Relaxed structures from a DFT study of an O vacancy near the interface of amorphous Y2O3 on amorphous SiO2

They can include metastable forms and reference structures, such as a clean host or a free molecule. Learned potentials proposed many of the starting structures, and made any amorphous part.

A periodic cell (O129Si35Y40, charge +2), relaxed in r2SCAN:
204
Lattice="11 0 0 0 11 0 0 0 24.2653" pbc="T T T"
Si 1.241 5.906 0.152
Y 9.083 6.684 0.378
Y 7.295 9.634 0.428
O 10.385 2.286 0.547
O 10.799 5.248 0.51
Si 4.266 0.877 0.611
O 1.228 7.439 0.721
O 6.958 7.531 0.665
O 8.723 0.248 1.009
O 5.651 0.216 1.058
O 2.424 5.235 1.051
Y 5.107 6.683 1.169
O 5.524 4.579 1.255
O 9.152 8.563 1.45
O 3.291 1.563 1.745
O 7.934 3.071 1.706
O 3.796 8.373 1.726
O 0.784 0.07 1.871
Y 3.74 3.732 2.098
Y 10.062 3.943 2.241
O 8.635 5.808 2.315
Y 7.121 1.079 2.609
O 6.866 9.645 2.62
Y 2.065 7.026 2.829
Y 10.131 9.998 2.756
O 5.554 2.673 3.108
Y 7.669 7.722 3.1
Y 6.918 4.44 3.218
O 5.888 6.482 3.324
Y 1.861 1.073 3.443
O 0.45 2.827 3.553
Y 4.788 9.433 3.616
O 3.322 5.194 3.681
O 0.67 8.584 3.726
O 0.498 5.72 3.839
O 8.863 0.525 3.921
O 8.791 3.84 4.415
O 3.279 10.734 4.438
O 6.018 0.346 4.456
O 3.357 7.917 4.496
O 9.01 8.762 4.498
O 2.95 2.518 4.872
Y 10.399 7.161 5.028
Y 9.967 2.023 5.11
Y 1.691 4.324 5.055
Y 5.084 2.181 5.19
O 0.624 0.32 5.264
Y 4.597 6.238 5.263
O 6.306 8.403 5.289
O 5.993 4.302 5.401
Y 1.912 9.337 5.406
Y 7.588 10.309 5.389
O 8.2 2.022 6.547
O 0.494 2.962 6.526
O 9.05 6.291 6.491
Y 7.917 4.394 6.564
O 2.949 5.44 6.553
Y 2.121 1.353 6.728
O 0.652 7.892 6.654
O 4.314 1.407 7.148
O 4.314 8.068 7.361
Y 6.635 7.938 7.539
O 2.167 10.269 7.512
O 6.699 10.404 7.486
O 6.693 5.796 7.992
Y 2.327 6.993 8.002
Y 0.067 9.867 8.319
Y 4.407 10.2 8.392
Y 7.685 1.155 8.458
Y 9.928 6.591 8.517
O 8.839 8.682 8.51
Y 10.955 3.169 8.63
O 9.072 4.371 8.592
O 0.842 5.28 8.736
Y 4.261 2.837 8.798
O 9.935 1.016 8.888
O 2.105 2.096 8.893
O 0.541 8.03 9.235
O 6.439 2.852 9.254
O 5.917 8.651 9.558
O 4.645 1.016 9.898
Y 7.249 4.801 9.9
O 2.784 6.947 10.26
O 3.287 9.639 10.299
O 0.748 10.556 10.32
Y 7.824 9.016 10.499
O 7.818 0.271 10.632
O 3.592 4.058 10.592
O 8.613 6.611 10.552
Y 1.65 5.152 10.737
Y 2.612 0.718 10.833
O 0.198 3.333 10.896
Y 10.035 0.661 11.078
O 5.521 5.816 11.148
Y 4.585 7.948 11.19
Y 1.318 8.543 11.174
Y 6.121 1.623 11.515
O 8.033 3.232 11.517
O 0.049 6.487 11.555
O 9.839 9.409 11.641
Si 4.567 4.659 11.787
Si 9.485 6.235 11.917
O 0.919 1.383 12.367
O 5.379 3.446 12.388
O 6.423 9.001 12.426
O 4.119 0.835 12.521
Si 0.45 2.906 12.457
Si 8.797 4.017 12.701
O 3.495 5.47 12.814
O 3.055 8.406 12.825
O 1.477 4.038 13.026
O 9.009 7.343 13.055
Si 9.595 8.859 13.149
O 10.016 3.022 13.205
O 6.242 0.276 13.816
O 0.081 8.786 13.799
Si 6.897 9.733 13.8
O 8.541 9.89 13.813
Si 2.275 5.209 13.86
Si 4.573 0.469 14.007
O 7.89 4.293 13.997
O 1.254 6.456 14.05
Si 3.469 8.607 14.37
O 4.11 10.055 14.586
O 4.508 7.472 14.904
Si 0.843 7.805 14.871
O 4.075 1.551 15.092
O 6.865 6.343 15.244
O 6.6 8.95 15.184
O 2.694 4.776 15.338
O 2.174 8.546 15.343
Si 7.401 4.846 15.424
Si 5.929 7.562 15.695
O 0.106 4.224 15.905
O 6.208 3.901 15.95
O 10.907 7.572 16.144
Si 1.652 4.165 16.425
Si 3.361 1.776 16.53
O 1.987 2.604 16.481
O 8.63 4.813 16.486
O 9.41 2.295 16.814
Si 9.859 3.843 16.882
O 2.88 0.421 17.255
O 6.902 1.677 17.257
Si 5.967 3.021 17.275
O 5.774 7.515 17.321
O 4.411 2.652 17.383
Si 10.524 7.913 17.678
O 9.015 8.477 17.687
O 1.726 4.994 17.819
Si 8.414 1.565 17.868
O 4.134 9.353 18.012
O 8.958 0.074 18.114
O 6.756 9.772 18.136
O 10.376 4.053 18.415
Si 5.554 8.721 18.385
O 0.48 8.977 18.437
O 10.629 6.569 18.527
Si 8.308 9.665 18.516
O 6.389 3.879 18.59
Si 3.41 10.678 18.571
Si 0.433 5.207 18.806
O 4.448 0.697 19.276
O 8.377 2.319 19.309
O 2.34 10.215 19.689
Si 7.172 3.244 19.863
Si 1.078 9.239 19.922
O 5.584 8.465 19.995
O 8.448 9.329 20.111
O 0.902 5.24 20.341
Si 4.982 1.19 20.708
O 6.131 2.323 20.688
O 1.406 7.844 20.711
O 7.739 4.414 20.806
O 0.016 10.052 20.849
O 3.304 6.043 21.04
Si 1.722 6.324 21.22
O 8.389 6.939 21.344
Si 5.446 9.259 21.424
O 5.62 10.874 21.381
O 3.752 1.845 21.53
Si 8.269 8.541 21.484
O 5.892 6.128 21.627
Si 7.439 5.675 21.759
Si 4.407 5.822 22.198
O 4.157 8.879 22.223
O 6.872 8.915 22.255
Si 10.661 10.048 22.426
O 4.473 4.218 22.578
O 9.387 8.99 22.617
Si 3.677 2.812 22.825
O 1.341 6.112 22.78
O 10.188 0.5 23.013
O 7.794 5.269 23.285
O 0.965 9.789 23.292
O 7.988 1.879 23.354
O 2.255 2.8 23.498
O 4.058 6.667 23.515
Y 2.822 8.742 23.93
O 4.764 2.183 23.951
Y 6.787 3.449 24.089
O 3.27 10.923 24.079
Y 1.208 0.981 24.224
Si 9.246 1.341 24.155

A periodic cell (O129Si35Y40, charge +2), relaxed in HSE06:
204
Lattice="11 0 0 0 11 0 0 0 24.2653" pbc="T T T"
Si 1.233 5.926 0.165
Y 9.054 6.691 0.385
O 10.373 2.294 0.526
O 10.781 5.293 0.519
Y 7.283 9.64 0.481
Si 4.251 0.877 0.64
O 1.264 7.463 0.706
O 6.944 7.549 0.666
O 8.695 0.265 1.008
O 2.397 5.226 1.049
O 5.627 0.214 1.104
Y 5.11 6.675 1.136
O 5.519 4.571 1.201
O 9.137 8.569 1.435
O 7.917 3.05 1.672
O 3.824 8.372 1.699
O 3.265 1.577 1.753
O 0.753 0.104 1.9
Y 3.735 3.739 2.023
Y 10.033 3.941 2.215
O 8.607 5.798 2.284
Y 7.11 1.089 2.631
O 6.87 9.651 2.657
Y 10.124 9.984 2.749
Y 2.069 7.079 2.806
O 5.52 2.673 3.091
Y 7.644 7.696 3.09
Y 6.899 4.413 3.16
O 5.877 6.436 3.268
Y 1.84 1.081 3.456
O 0.432 2.856 3.55
O 3.303 5.16 3.637
Y 4.773 9.433 3.594
O 0.728 8.646 3.738
O 0.521 5.78 3.812
O 8.856 0.511 3.949
O 8.76 3.81 4.35
O 9.018 8.737 4.428
O 3.287 10.748 4.42
O 6.026 0.373 4.481
O 3.361 7.922 4.465
O 2.897 2.521 4.917
Y 1.654 4.347 4.995
Y 10.45 7.231 4.973
Y 9.944 2.049 5.075
Y 5.027 2.178 5.144
Y 4.559 6.176 5.121
O 6.266 8.372 5.24
O 0.647 0.376 5.306
Y 7.565 10.21 5.308
O 5.986 4.293 5.368
Y 1.958 9.368 5.415
Y 7.939 4.444 6.43
O 9.186 6.235 6.415
O 0.455 3.026 6.529
O 2.919 5.478 6.502
O 8.289 2.201 6.628
Y 2.061 1.44 6.74
O 0.644 7.954 6.676
O 4.281 1.473 7.186
Y 6.334 7.995 7.425
O 4.143 8.215 7.404
O 6.714 10.405 7.457
O 2.124 10.388 7.565
O 6.622 5.871 7.918
Y 2.332 7.005 7.944
Y 0.054 9.861 8.332
Y 7.649 1.193 8.362
Y 9.957 6.66 8.369
Y 4.29 10.269 8.369
O 8.986 8.758 8.508
Y 10.864 3.261 8.569
O 9.021 4.491 8.614
O 0.817 5.29 8.736
Y 4.243 2.838 8.839
O 9.914 1.152 8.869
O 2.057 2.208 9.003
O 0.594 8.044 9.228
O 6.475 2.869 9.416
O 5.856 8.701 9.521
Y 7.173 4.97 9.726
O 4.571 1.024 9.906
O 2.81 6.905 10.266
Y 7.77 9.12 10.277
O 3.212 9.677 10.329
O 7.84 0.261 10.506
O 8.577 6.662 10.549
O 0.573 10.544 10.455
O 3.637 4.065 10.67
Y 1.67 5.134 10.663
Y 2.544 0.732 10.842
Y 9.97 0.911 10.971
O 10.924 3.335 11.03
O 5.528 5.893 11.111
Y 4.593 7.973 11.141
Y 1.418 8.545 11.105
Y 6.083 1.571 11.459
O 0.11 6.485 11.53
Si 9.635 7.011 11.687
O 9.756 8.754 11.673
Si 4.671 4.687 11.792
O 8.261 2.213 12.251
O 5.664 3.533 12.256
O 6.424 9.04 12.35
O 0.935 1.457 12.391
O 4.104 0.919 12.527
Si 0.488 2.971 12.517
O 3.091 8.39 12.808
O 1.555 4.123 12.933
O 3.674 5.416 12.937
O 9.077 7.131 13.248
Si 9.531 8.713 13.343
Si 8.738 3.162 13.37
O 10.282 3.15 13.631
Si 6.86 9.749 13.728
O 8.526 9.895 13.716
O 6.235 0.293 13.792
Si 2.357 5.236 13.86
Si 4.565 0.5 13.993
O 1.354 6.508 14.027
O 0.005 8.807 13.962
O 7.915 4.217 14.143
Si 3.488 8.619 14.342
O 4.146 10.06 14.527
O 4.513 7.491 14.91
Si 0.896 7.8 14.914
O 4.064 1.541 15.11
O 6.632 8.935 15.107
O 6.861 6.344 15.226
O 2.201 8.611 15.321
O 2.648 4.772 15.358
Si 7.378 4.883 15.559
Si 5.935 7.584 15.678
O 6.184 3.929 16.02
O 0.07 4.267 15.996
O 0.033 7.481 16.211
Si 3.325 1.772 16.537
O 1.949 2.595 16.453
Si 1.626 4.162 16.459
O 8.611 4.872 16.592
O 9.334 2.354 16.803
Si 9.838 3.881 16.976
O 2.859 0.427 17.276
O 6.864 1.68 17.258
Si 5.92 3.015 17.326
O 5.799 7.535 17.295
O 4.363 2.671 17.38
O 9.107 8.506 17.642
Si 10.592 7.886 17.715
Si 8.377 1.571 17.871
O 1.726 4.949 17.871
O 4.201 9.403 17.983
O 8.967 0.096 18.077
O 6.822 9.746 18.099
Si 5.597 8.736 18.38
O 10.369 4.031 18.496
O 0.545 8.944 18.467
Si 8.369 9.662 18.495
O 6.352 3.864 18.63
O 10.63 6.541 18.565
Si 3.44 10.69 18.579
Si 0.44 5.185 18.864
O 4.454 0.737 19.268
O 8.348 2.314 19.306
O 2.4 10.184 19.697
Si 7.16 3.241 19.896
O 5.617 8.469 19.975
Si 1.128 9.23 19.955
O 8.509 9.311 20.075
O 0.906 5.228 20.386
Si 4.991 1.182 20.719
O 6.128 2.327 20.719
O 1.428 7.834 20.737
O 7.756 4.417 20.797
O 0.072 10.072 20.85
O 3.306 6.022 21.036
Si 1.736 6.315 21.252
O 8.378 6.934 21.305
O 5.668 10.865 21.322
Si 5.48 9.255 21.419
O 3.76 1.804 21.548
Si 8.307 8.536 21.461
O 5.886 6.095 21.61
Si 7.438 5.678 21.751
Si 4.404 5.793 22.199
O 4.203 8.893 22.221
O 6.92 8.93 22.226
Si 10.692 10.046 22.427
O 4.459 4.186 22.556
O 9.446 8.956 22.566
Si 3.675 2.783 22.834
O 1.339 6.103 22.793
O 10.186 0.475 23.029
O 7.998 1.88 23.32
O 7.791 5.275 23.27
O 0.993 9.797 23.292
O 2.256 2.768 23.501
O 4.056 6.638 23.503
Y 2.859 8.746 23.91
O 4.761 2.173 23.969
Y 6.8 3.436 24.076
O 3.265 10.921 24.108
Si 9.236 1.346 24.15
Y 1.195 0.971 24.262

A periodic cell (O129Si35Y40, charge +1, net moment 1 μB), relaxed in HSE06:
204
Lattice="11 0 0 0 11 0 0 0 24.2653" pbc="T T T"
Y 1.188 0.966 0.008
Si 1.23 5.908 0.164
Y 9.042 6.683 0.413
O 10.372 2.289 0.549
O 10.774 5.289 0.53
Y 7.284 9.633 0.502
Si 4.252 0.89 0.648
O 1.277 7.442 0.711
O 6.946 7.535 0.663
O 8.693 0.261 1.027
O 2.387 5.19 1.047
O 5.638 0.239 1.1
O 5.515 4.572 1.229
Y 5.116 6.675 1.161
O 9.134 8.562 1.467
O 7.92 3.051 1.697
O 3.825 8.366 1.721
O 3.264 1.592 1.757
O 0.756 0.086 1.909
Y 3.739 3.745 2.079
Y 10.037 3.942 2.251
O 8.607 5.8 2.317
Y 7.116 1.079 2.654
O 6.85 9.633 2.656
Y 2.07 7.051 2.826
Y 10.133 9.973 2.785
O 5.534 2.667 3.106
Y 7.647 7.7 3.136
Y 6.906 4.412 3.202
O 5.878 6.442 3.296
Y 1.841 1.081 3.457
O 0.435 2.845 3.56
Y 4.782 9.419 3.628
O 3.309 5.177 3.666
O 0.72 8.608 3.731
O 0.52 5.756 3.84
O 8.852 0.496 3.965
O 8.765 3.794 4.366
O 3.285 10.74 4.41
O 6.028 0.353 4.493
O 3.364 7.913 4.485
O 9.026 8.735 4.469
O 2.914 2.519 4.899
Y 1.665 4.331 5.034
Y 10.447 7.208 5.01
Y 9.945 2.035 5.097
Y 5.042 2.17 5.163
Y 4.578 6.198 5.184
O 0.64 0.34 5.282
O 6.299 8.359 5.28
O 5.991 4.287 5.393
Y 1.948 9.357 5.398
Y 7.562 10.214 5.365
O 0.474 2.982 6.531
Y 7.945 4.423 6.498
O 2.933 5.461 6.525
O 9.203 6.207 6.453
O 8.3 2.155 6.644
Y 2.08 1.385 6.734
O 0.654 7.969 6.676
O 4.281 1.436 7.152
O 4.222 8.136 7.444
Y 6.452 7.95 7.515
O 2.159 10.319 7.528
O 6.718 10.413 7.485
O 6.699 5.833 7.966
Y 2.345 7.002 7.967
Y 0.071 9.804 8.287
Y 7.684 1.166 8.416
Y 9.933 6.6 8.447
Y 4.343 10.211 8.379
O 8.917 8.682 8.543
Y 10.897 3.189 8.6
O 9.05 4.413 8.613
O 0.831 5.266 8.735
Y 4.228 2.833 8.78
O 9.931 1.013 8.89
O 2.076 2.143 8.928
O 0.574 8.002 9.241
O 6.405 2.838 9.316
O 5.91 8.683 9.575
Y 7.22 4.827 9.814
O 4.584 1.024 9.885
O 2.813 6.918 10.258
O 3.272 9.64 10.335
O 0.741 10.531 10.318
Y 7.817 9.095 10.409
O 7.808 0.319 10.619
O 3.607 4.046 10.609
O 8.597 6.591 10.592
Y 1.676 5.132 10.675
Y 2.589 0.713 10.81
O 0.118 3.388 10.915
Y 10.048 0.633 11.019
Y 1.407 8.543 11.111
O 5.526 5.813 11.153
Y 4.607 7.939 11.159
Y 6.062 1.629 11.429
O 8.066 3.278 11.512
O 0.087 6.465 11.584
O 9.78 9.403 11.658
Si 4.587 4.648 11.794
Si 9.534 6.4 11.88
O 0.874 1.407 12.335
Si 0.436 2.933 12.438
O 5.419 3.445 12.385
O 6.476 8.996 12.424
O 4.11 0.842 12.501
Si 8.754 3.892 12.779
O 3.518 5.437 12.839
O 3.093 8.349 12.821
O 1.47 4.045 13.018
O 9.052 7.34 13.11
Si 9.595 8.893 13.175
O 10.037 3.062 13.286
O 6.242 0.273 13.803
O 0.084 8.809 13.807
Si 6.9 9.735 13.799
Si 2.278 5.207 13.854
O 8.545 9.894 13.874
Si 4.577 0.461 13.973
O 7.911 4.433 13.989
O 1.264 6.46 14.065
Si 3.487 8.589 14.355
O 4.123 10.04 14.539
O 4.513 7.469 14.942
Si 0.856 7.822 14.864
O 4.068 1.524 15.07
O 6.588 8.961 15.188
O 2.687 4.764 15.332
O 6.876 6.368 15.318
O 2.189 8.561 15.322
Si 7.419 4.883 15.469
Si 5.924 7.589 15.732
O 6.26 3.872 15.922
O 0.12 4.2 15.923
O 10.927 7.606 16.143
Si 1.667 4.147 16.43
Si 3.377 1.755 16.512
O 2.008 2.591 16.48
O 8.662 4.804 16.494
O 9.423 2.286 16.83
Si 9.882 3.828 16.905
O 2.895 0.408 17.245
O 6.927 1.661 17.247
O 4.441 2.639 17.337
Si 5.994 3.002 17.253
O 5.771 7.535 17.352
Si 10.541 7.919 17.68
O 9.033 8.479 17.692
O 1.745 4.97 17.824
Si 8.427 1.555 17.883
O 4.157 9.37 18.049
O 8.973 0.07 18.135
O 6.779 9.768 18.158
O 10.398 4.043 18.43
Si 5.57 8.733 18.428
O 10.652 6.553 18.487
O 0.481 8.973 18.461
Si 8.328 9.657 18.539
O 6.411 3.877 18.552
Si 3.411 10.689 18.582
Si 0.454 5.202 18.808
O 4.423 0.733 19.272
O 8.376 2.326 19.308
O 2.334 10.221 19.683
Si 7.171 3.26 19.849
Si 1.08 9.245 19.946
O 5.607 8.464 20.024
O 8.478 9.311 20.12
O 0.907 5.252 20.338
Si 4.992 1.197 20.701
O 6.115 2.351 20.654
O 1.399 7.848 20.723
O 7.734 4.437 20.774
O 0.034 10.071 20.867
O 3.293 6.058 21.049
Si 1.714 6.329 21.241
O 8.358 6.937 21.35
O 5.679 10.886 21.315
Si 5.473 9.281 21.448
O 3.77 1.816 21.544
Si 8.286 8.538 21.503
O 5.87 6.095 21.64
Si 7.421 5.668 21.767
Si 4.382 5.807 22.218
O 4.194 8.933 22.253
O 6.904 8.949 22.27
Si 10.679 10.042 22.449
O 4.416 4.2 22.563
O 9.432 8.954 22.604
Si 3.657 2.785 22.833
O 1.313 6.089 22.782
O 10.179 0.472 23.051
O 7.996 1.88 23.341
O 7.784 5.246 23.279
O 0.988 9.791 23.301
O 2.228 2.746 23.472
O 4.041 6.653 23.525
Y 2.858 8.749 23.943
O 4.746 2.185 23.968
Y 6.794 3.426 24.116
O 3.261 10.924 24.132
Si 9.232 1.345 24.174

A periodic cell (O129Si35Y40), relaxed in HSE06:
204
Lattice="11 0 0 0 11 0 0 0 24.2653" pbc="T T T"
Y 1.195 0.962 0.013
Si 1.229 5.889 0.164
Y 9.036 6.687 0.435
O 10.764 5.291 0.533
Y 7.289 9.635 0.507
Si 4.257 0.896 0.635
O 10.384 2.288 0.552
O 1.293 7.424 0.705
O 6.947 7.537 0.651
O 8.695 0.267 1.023
O 2.372 5.151 1.045
O 5.651 0.262 1.087
O 5.508 4.572 1.238
Y 5.126 6.678 1.178
O 9.135 8.57 1.48
O 3.263 1.601 1.737
O 7.927 3.059 1.701
O 3.829 8.368 1.718
O 0.768 0.082 1.91
Y 3.744 3.747 2.12
Y 10.044 3.953 2.274
O 8.606 5.816 2.338
O 6.841 9.634 2.639
Y 7.124 1.083 2.659
Y 2.07 7.055 2.836
Y 10.145 9.978 2.805
O 5.547 2.67 3.112
Y 6.916 4.422 3.222
Y 7.649 7.719 3.169
O 5.886 6.45 3.305
Y 1.849 1.089 3.459
O 0.442 2.849 3.557
Y 4.793 9.428 3.647
O 3.312 5.208 3.669
O 0.723 8.607 3.728
O 0.517 5.757 3.843
O 8.858 0.502 3.959
O 8.778 3.797 4.363
O 3.294 10.753 4.407
O 6.039 0.356 4.491
O 3.372 7.925 4.482
O 9.036 8.753 4.488
O 2.94 2.543 4.866
Y 1.671 4.34 5.043
Y 10.45 7.21 5.034
Y 9.948 2.04 5.106
Y 5.064 2.18 5.179
Y 4.58 6.218 5.209
O 0.643 0.345 5.262
O 6.315 8.383 5.269
O 5.997 4.3 5.391
Y 1.952 9.365 5.402
Y 7.573 10.243 5.399
O 0.485 2.985 6.517
Y 7.946 4.432 6.537
O 2.934 5.471 6.519
O 9.205 6.212 6.47
O 8.277 2.124 6.619
Y 2.101 1.391 6.734
O 0.68 7.977 6.653
O 4.287 1.457 7.142
O 4.233 8.134 7.433
Y 6.467 7.959 7.53
O 2.166 10.329 7.512
O 6.688 10.432 7.48
O 6.71 5.842 7.961
Y 2.337 7.014 7.979
Y 0.068 9.843 8.295
Y 7.684 1.166 8.436
Y 4.358 10.219 8.396
Y 9.917 6.613 8.499
O 8.908 8.717 8.512
Y 10.917 3.194 8.602
O 9.053 4.396 8.606
O 0.824 5.286 8.722
Y 4.235 2.839 8.798
O 9.934 1.026 8.884
O 2.087 2.127 8.896
O 0.571 8.031 9.214
O 6.413 2.855 9.284
O 5.921 8.69 9.574
Y 7.239 4.835 9.85
O 4.604 1.041 9.899
O 2.795 6.946 10.252
O 3.275 9.651 10.327
O 0.744 10.55 10.311
Y 7.847 9.039 10.434
O 7.818 0.3 10.614
O 3.574 4.085 10.574
O 8.608 6.628 10.553
Y 1.634 5.17 10.691
Y 2.604 0.714 10.828
O 0.172 3.367 10.869
Y 10.039 0.653 11.036
O 5.506 5.824 11.145
Y 1.353 8.54 11.117
Y 4.59 7.96 11.154
Y 6.12 1.68 11.455
O 7.988 3.286 11.506
O 0.055 6.496 11.546
O 9.808 9.435 11.648
Si 4.548 4.668 11.77
Si 9.491 6.239 11.902
O 0.902 1.41 12.331
Si 0.418 2.926 12.416
O 5.335 3.449 12.379
O 6.457 8.985 12.425
O 4.135 0.824 12.514
Si 8.788 4.054 12.668
O 3.478 5.46 12.815
O 3.08 8.361 12.822
O 1.441 4.048 13.009
O 9.039 7.338 13.059
Si 9.595 8.86 13.141
O 9.988 3.025 13.165
O 6.257 0.248 13.832
Si 2.252 5.203 13.838
O 0.084 8.802 13.793
Si 6.91 9.71 13.797
O 8.55 9.866 13.854
Si 4.596 0.442 13.983
O 7.904 4.303 13.994
O 1.244 6.452 14.07
Si 3.484 8.582 14.356
O 4.124 10.028 14.561
O 4.506 7.453 14.936
Si 0.847 7.821 14.852
O 4.088 1.505 15.089
O 6.6 8.924 15.182
O 2.677 4.748 15.312
O 6.865 6.321 15.285
O 2.183 8.547 15.324
Si 7.413 4.826 15.417
Si 5.931 7.548 15.709
O 6.228 3.868 15.941
O 0.112 4.179 15.909
O 10.921 7.614 16.139
Si 1.661 4.13 16.408
Si 3.38 1.741 16.517
O 2.01 2.576 16.473
O 8.638 4.775 16.486
O 9.43 2.266 16.839
Si 9.868 3.817 16.887
O 2.888 0.397 17.257
O 6.923 1.661 17.269
Si 5.982 3 17.266
O 5.779 7.508 17.337
O 4.431 2.62 17.365
Si 10.542 7.919 17.674
O 9.032 8.473 17.698
O 1.741 4.956 17.803
Si 8.426 1.554 17.89
O 4.152 9.342 18.035
O 8.962 0.065 18.153
O 6.774 9.75 18.152
O 10.389 4.046 18.413
Si 5.569 8.706 18.409
O 10.664 6.555 18.485
O 0.477 8.976 18.462
Si 8.321 9.647 18.539
O 6.393 3.868 18.575
Si 3.416 10.662 18.578
Si 0.455 5.195 18.789
O 4.443 0.691 19.27
O 8.384 2.331 19.314
O 2.344 10.196 19.687
Si 7.169 3.249 19.858
Si 1.077 9.236 19.947
O 5.603 8.448 20.011
O 8.472 9.298 20.121
O 0.916 5.239 20.321
Si 4.998 1.173 20.698
O 6.13 2.317 20.66
O 1.379 7.836 20.727
O 7.719 4.425 20.794
O 0.038 10.071 20.87
O 3.29 6.071 21.054
Si 1.706 6.316 21.238
O 5.669 10.864 21.332
O 8.361 6.924 21.356
Si 5.468 9.255 21.441
O 3.771 1.808 21.52
Si 8.285 8.526 21.505
O 5.867 6.099 21.655
Si 7.416 5.662 21.782
Si 4.375 5.808 22.225
O 4.189 8.9 22.243
O 6.899 8.929 22.264
O 4.403 4.197 22.541
Si 10.681 10.039 22.451
O 9.43 8.954 22.603
Si 3.652 2.778 22.81
O 1.305 6.062 22.777
O 10.184 0.471 23.052
O 8.011 1.897 23.339
O 7.779 5.243 23.293
O 0.988 9.782 23.305
O 2.216 2.728 23.431
O 4.035 6.637 23.542
O 4.745 2.183 23.942
Y 2.864 8.74 23.949
Y 6.793 3.423 24.133
O 3.273 10.917 24.125
Si 9.24 1.351 24.175
